{"formula": "wurtzite AlN", "sg": "#186", "case": "Zn(Al)–Ti(Al), charge +1, spin 1/2, about Cs symmetry, nucleus: N with 4 Al at 1.89 to 1.90 Å, 2.93 Å from the atom with the most spin", "xc": "DD-PBE0 on HSE06 geometries", "isotropic hyperfine parameter A_iso of ¹⁴N [MHz]": 2.72, "axial part b of the ¹⁴N hyperfine interaction (A∥ = a_iso + 2b) [MHz]": 2.75, "e²Qq/h (¹⁴N) [MHz]": 0.34, "net spin within the atom's Voronoi cell [electrons]": 0.049}
{"formula": "zinc-blende BN", "case": "C(N)–C(B), charge +1, spin 1/2, about Cs symmetry, nucleus: N with 4 B at 1.55 to 1.59 Å, 2.52 Å from the atom with the most spin, mean of 2 alike", "xc": "r2SCAN on HSE06 geometries", "remark": "in a test radical the isotropic part was over 25% off the all-electron value", "isotropic hyperfine parameter A_iso of ¹⁴N [MHz]": 5.83, "axial part b of the ¹⁴N hyperfine interaction (A∥ = a_iso + 2b) [MHz]": 3.29}
{"formula": "wurtzite GaN", "sg": "P63mc", "case": "In on Ga's site next to Zn on Ga's site, charge 0, spin 1/2, about Cs symmetry, nucleus: N with 3 Ga at 1.94 to 1.95 Å and 1 Zn at 2.13 Å, with the most spin", "xc": "PBEsol on HSE06 geometries", "isotropic hyperfine parameter A_iso of ¹⁴N [MHz]": 8.08, "axial part b of the ¹⁴N hyperfine interaction (A∥ = a_iso + 2b) [MHz]": 10.3, "e²Qq/h (¹⁴N) [MHz]": 0.81, "net spin within the atom's Voronoi cell [electrons]": 0.216}
{"formula": "sinoite (Si2N2O)", "case": "F(O)–B(Si), charge -1, spin 1/2, about C1 symmetry, nucleus: N with 3 Si at 1.70 to 1.80 Å, 1.8 Å from the atom with the most spin", "xc": "DD-PBE0 on HSE06 geometries", "remark": "this charge is never the stable one", "isotropic hyperfine parameter A_iso of ¹⁴N [MHz]": 5.96, "axial part b of the ¹⁴N hyperfine interaction (A∥ = a_iso + 2b) [MHz]": 0.73, "e²Qq/h (¹⁴N) [MHz]": -2.38, "net spin within the atom's Voronoi cell [electrons]": 0.015}
{"formula": "beta-Si3N4", "case": "point defect Rh(Si), charge -2, spin 3/2, about Cs symmetry, nucleus: N with 2 Si at 1.65 Å and 1 Rh at 2.07 Å, 2.07 Å from the atom with the most spin", "xc": "PBEsol on HSE06 geometries", "isotropic hyperfine parameter A_iso of ¹⁴N [MHz]": 11.4, "axial part b of the ¹⁴N hyperfine interaction (A∥ = a_iso + 2b) [MHz]": 1.23, "e²Qq/h (¹⁴N) [MHz]": -1.66, "net spin within the atom's Voronoi cell [electrons]": 0.166}
{"formula": "HfO2", "sg": "#29", "case": "N(O)–N(O), charge +3, spin 1/2, on the O site with 3 Hf at a mean 2.10 Å and the O site with 4 Hf at a mean 2.18 Å, about C1 symmetry, nucleus: N with 1 N at 1.17 Å and 2 Hf at 2.21 to 2.24 Å, part of the defect, 1.17 Å from the atom with the most spin", "xc": "r2SCAN on HSE06 geometries", "remark": "the electron may be partly the host's own; in a test radical the isotropic part was over 25% off the all-electron value", "isotropic hyperfine parameter A_iso of ¹⁴N [MHz]": 6.08, "axial part b of the ¹⁴N hyperfine interaction (A∥ = a_iso + 2b) [MHz]": 18.6}